Cs2PbSn2Te4 (C2/m)
functional: PET-MAD-S 1.6 (machine-learned potential)
minimum optical phonon frequency ω_min at the Γ point (imaginary modes negative): 31.39 cm^-1